Calculated properties

With r2SCAN+rVV10, we obtain for Cl4F2HfTl2 in C2/m, no. 12 a computed smallest direct gap including spin–orbit coupling (SOC) of 4.36 eV.

With r2SCAN+rVV10, we obtain for Br5Na2Tl3 in C2/m, no. 12 a computed smallest direct gap including spin–orbit coupling (SOC) of 2.75 eV.